At the rev-vdW-DF2 level, the reaction TiCpCl3* → TiCl3* + (Cp)* on Al-terminated Al3Ti(110) precovered with 2.9 CH3CH(CH2)CH3 per nm² (1.4 nm² cell) (remark: this method missed its lab check on clean surfaces' barriers; the program warned about an electronic state; the barrier may be too high, as the path starts above the reactants' lowest state; the layer rearranges into a higher form than its reference, and a lower one may exist; the search may have missed a lower arrangement of the layer) shows an activation barrier from the adsorbed reactant of 1.72 eV.

According to optB88-vdW//rev-vdW-DF2, the reaction HfH(Cp)* → HfH* + (Cp)* on Hf/N-terminated HfN(100) (remark: the same calculation in rev-vdW-DF2 missed its lab check) has an activation barrier from the adsorbed reactant of 1.75 eV.

According to r2SCAN+rVV10//rev-vdW-DF2, the reaction AlH2(iPr-amd)* → AlH(iPr-amd)* + H* on Al/Cu-terminated η2-CuAl(001) (axes b < c < a) (iPr-amd: N,N'-diisopropylacetamidinate) (remark: the same calculation in rev-vdW-DF2 missed its lab check) has an activation barrier from the adsorbed reactant of 1.12 eV and an energy of the transition state relative to the gas-phase reactant of -1.39 eV.

At the rev-vdW-DF2 level, the reaction IrF6* → IrF5* + F* on Ir(111) precovered with 21.3 B per nm² (1.03 nm² cell) (remark: this method missed its lab check on clean surfaces' barriers; the surface itself rearranges; an adsorbed state may be short-lived; the search may have missed a lower arrangement of the layer) shows an activation barrier from the adsorbed reactant of 0.04 eV.

At the optB88-vdW//rev-vdW-DF2 level, the H-transfer step from adsorbed CH$_{3}$C(CH$_{2}$)O to the Pt(111) surface, CH$_{3}$C(CH$_{2}$)O* → CH$_{3}$C(CH)O* + H* (remark: the same calculation in rev-vdW-DF2 missed its lab check) shows an activation barrier from the adsorbed reactant of 0.67 eV.

At the r2SCAN+rVV10//rev-vdW-DF2 level, the reaction Al(CH3CH(CH2)CH3)F* → AlF* + CH3CH(CH2)CH3* on Al/Ru-terminated RuAl(110) (remark: the same calculation in rev-vdW-DF2 missed its lab check; the slab's lower magnetic state isn't used) shows an activation barrier from the adsorbed reactant of 0.10 eV.

According to optB88-vdW//rev-vdW-DF2, the reaction MoO(acac)2* → Mo(acac)2* + O* on Mo(111) (acac: acetylacetonate) (remark: the same calculation in rev-vdW-DF2 missed its lab check) has an activation barrier from the adsorbed reactant of 0.69 eV.

According to optB88-vdW//rev-vdW-DF2, the reaction Si3H8* → SiH3SiH2SiH2* + H* on Si-terminated MnP-type RhSi(011) (axes b < a < c) precovered with 4.4 PF3 per nm² (1.58 nm² cell) (remark: the same calculation in rev-vdW-DF2 missed its lab check on clean surfaces' barriers; it may split as it lands; the saddle has no imaginary mode on a rigid slab) has an activation barrier from the adsorbed reactant of 0.16 eV.

According to rev-vdW-DF2, the reaction Ni(iPr-dad)* → Ni(CH3CH(CH3)NCHCHNC(CH3)CH3)* + H* on Al-terminated Ni2Al3(10-11) (iPr-dad: 1,4-diisopropyl-1,4-diazabutadiene) (remark: this method missed its lab check) has an activation barrier from the adsorbed reactant of 0.89 eV.

According to r2SCAN+rVV10//rev-vdW-DF2, the surface reaction CH$_{3}$CNCH$_{3}$* → CH$_{3}$CNCH$_{2}$* + H* over θ-CuAl$_{2}$(101) (Al/Cu termination) (remark: the same calculation in rev-vdW-DF2 missed its lab check) has an activation barrier from the adsorbed reactant of 1.13 eV.

At the optB88-vdW//rev-vdW-DF2 level, the reaction cyclo[CCHCHCHCH]* → cyclo[CCCHCHCH]* + H* on Si-terminated PtSi(011) (axes b < a < c) precovered with 12.7 Pt per nm² (1.58 nm² cell) (remark: the same calculation in rev-vdW-DF2 missed its lab check on clean surfaces' barriers; the surface itself rearranges; the layer rearranges into a lower form than its reference; an adsorbed state may be short-lived; the layer has a lower arrangement that the search missed; counts from the reactant's rearranged layer; the top may be too high, as its layer is in a higher form than the reactant's; the layer is metastable) shows an activation barrier from the adsorbed reactant of 1.04 eV.

At the optB88-vdW//rev-vdW-DF2 level, the elementary step Rh(acac)(CO)$_{2}$* → Rh(CO)$_{2}$* + acac* on Rh(211) predosed with O to 7.9 per nm² (1.78 nm² cell, acac: acetylacetonate) (remark: the same calculation in rev-vdW-DF2 missed its lab check on clean surfaces' barriers; the surface itself rearranges; DFT didn't follow the whole path) shows an activation barrier from the adsorbed reactant of 0.73 eV and an energy of the transition state relative to the gas-phase reactant of -1.13 eV.

According to r2SCAN+rVV10//rev-vdW-DF2, the reaction NiCp(NO)* → Ni(cyclo[CCHCHCHCH])(NO)* + H* on Ni-terminated δ-Ni2Si(100) (axes b < a < c) precovered with 15.3 Si per nm² (1.05 nm² cell) (remark: the same calculation in rev-vdW-DF2 missed its lab check on clean surfaces' barriers; a lower path, on which other bonds change too, may exist) has an activation barrier from the adsorbed reactant of 2.35 eV and an energy of the transition state relative to the gas-phase reactant of -0.48 eV.

At the r2SCAN+rVV10//rev-vdW-DF2 level, the reaction MoH2Cp2* → MoH2(Cp)* + (Cp)* on Si-terminated tetragonal MoSi2(112) precovered with 4.8 CH3 per nm² (1.65 nm² cell) (remark: the same calculation in rev-vdW-DF2 missed its lab check on clean surfaces' barriers; the surface itself rearranges; the layer rearranges into a higher form than its reference, and a lower one may exist; DFT didn't follow the whole path) shows an activation barrier from the adsorbed reactant of 2.78 eV and an energy of the transition state relative to the gas-phase reactant of 2.28 eV.

At the r2SCAN+rVV10//rev-vdW-DF2 level, the elementary step Ta(CH$_{3}$O)$_{4}$(NH)* → Ta(CH$_{3}$OH)(CH$_{3}$O)$_{3}$N* on the N termination of ε-TaN(10$\bar{1}$1) (remark: the same calculation in rev-vdW-DF2 missed its lab check) shows an activation barrier from the adsorbed reactant of 1.29 eV.

According to optB88-vdW//rev-vdW-DF2, the elementary step (CH₃)₂NNH₂* → CH₃N(CH₂)NH₂* + H* over Ru(0001) in the presence of 1.3 adsorbed PhEt molecules per nm² (1.59 nm² cell, PhEt: ethylbenzene) (remark: the same calculation in rev-vdW-DF2 missed its lab check on clean surfaces' barriers) has an activation barrier from the adsorbed reactant of 0.82 eV.

According to optB88-vdW//rev-vdW-DF2, Cl atom transfer from adsorbed SiCl₂CH₃ to the Si-terminated Mo₅Si₃(110) surface, leaving SiClCH₃* (remark: the same calculation in rev-vdW-DF2 missed its lab check) has an activation barrier from the adsorbed reactant of 0.27 eV.

At the rev-vdW-DF2 level, the reaction Al(N(CH3)2)2(iPr-amd)* → Al(N(CH3)2)(iPr-amd)* + N(CH3)2* on Al-terminated NiAl(100) (iPr-amd: N,N'-diisopropylacetamidinate) (remark: this method missed its lab check) shows an activation barrier from the adsorbed reactant of 0.50 eV and an energy of the transition state relative to the gas-phase reactant of -2.50 eV.

According to optB88-vdW//rev-vdW-DF2, the reaction Co(iPr-amd)2* → Co(iPr-amd)* + iPr-amd* on Si-terminated CoSi2(111) (iPr-amd: N,N'-diisopropylacetamidinate) (remark: the same calculation in rev-vdW-DF2 missed its lab check) has an activation barrier from the adsorbed reactant of 0.43 eV and an energy of the transition state relative to the gas-phase reactant of -2.42 eV.

According to optB88-vdW//rev-vdW-DF2, the decomposition of SiFI₃* into SiI₃* and F* over Si/Ti-terminated TiSi₂(131) in the C54 phase (lattice constants ordered a < b < c) (remark: the same calculation in rev-vdW-DF2 missed its lab check; an adsorbate has partly split; close to its periodic image, so may depend on the cell's size; the path may rise further; it probably has a faster way to split; only an estimate, as no saddle converged) has an activation barrier from the adsorbed reactant of 0.67 eV.

At the optB88-vdW//rev-vdW-DF2 level, the decomposition of adsorbed SiF$_{3}$I to adsorbed SiF$_{3}$ and adsorbed I on silicon-terminated HfSi(210) (indexed with b < c < a) (remark: the same calculation in rev-vdW-DF2 missed its lab check) shows an activation barrier from the adsorbed reactant of 0.16 eV and an energy of the transition state relative to the gas-phase reactant of -0.61 eV.

According to rev-vdW-DF2, CH$_{3}$C(CH$_{3}$)N(ads) → CH$_{3}$C(CH$_{2}$)N(ads) + H(ads) on NiSi(010) (Ni/Si termination, b < a < c) (remark: this method missed its lab check) has an activation barrier from the adsorbed reactant of 0.78 eV.

According to rev-vdW-DF2, the elementary step Ti(CH$_{3}$C(CH$_{3}$)O)* ⟶ Ti* + CH$_{3}$C(CH$_{3}$)O* on Si/Ti-terminated Ti$_{5}$Si$_{3}$(0001) (remark: this method missed its lab check) has an activation barrier from the adsorbed reactant of 0.53 eV.

According to RPBE//rev-vdW-DF2, HCN* → CH* + N* on Cl-precovered, Si-terminated NbSi$_{2}$(10$\bar{1}$2) (3.9 Cl/nm²) (1.53 nm² cell) (remark: the barrier may be far too high, as the path may not begin at the reactant's lowest pose) has an activation barrier from the adsorbed reactant of 1.12 eV, a reverse activation barrier from the separately adsorbed products of 1.98 eV and an energy of the transition state less that on the clean surface, both relative to the gas of 0.04 eV.

At the r2SCAN+rVV10//rev-vdW-DF2 level, the reaction Si2H6* → 2 SiH3* on Si-terminated tetragonal WSi2(112) precovered with 4.0 N(CH3)2 per nm² (1.24 nm² cell) (remark: the same calculation in rev-vdW-DF2 missed its lab check on clean surfaces' barriers; DFT didn't follow the whole path) shows an activation barrier from the adsorbed reactant of 1.12 eV, a reverse activation barrier from the separately adsorbed products of 1.86 eV, an energy of the transition state relative to the gas-phase reactant of 0.76 eV and an energy of the transition state less that on the clean surface, both relative to the gas of 0.65 eV.

At the optB88-vdW//rev-vdW-DF2 level, the reaction SiH4* → SiH3* + H* on Co/Si-terminated CoSi(100) precovered with 1.9 (EtCp) per nm² (1.56 nm² cell) (remark: the same calculation in rev-vdW-DF2 missed its lab check on clean surfaces' barriers; it may split as it lands; the saddle has no imaginary mode on a rigid slab; the saddle is mainly another motion than the bond's breaking) shows an activation barrier from the adsorbed reactant of 0.14 eV.

At the r2SCAN+rVV10//rev-vdW-DF2 level, Al(C$_{2}$H$_{5}$)$_{3}$* → Al(C$_{2}$H$_{5}$)$_{2}$* + C$_{2}$H$_{5}$* over Al$_{3}$Sc(111) terminated by Al and Sc, Br precoverage 6.9 nm⁻² (1.16 nm² cell) (remark: the same calculation in rev-vdW-DF2 missed its lab check on clean surfaces' barriers) shows an activation barrier from the adsorbed reactant of 0.98 eV and an energy of the transition state relative to the gas-phase reactant of 0.34 eV.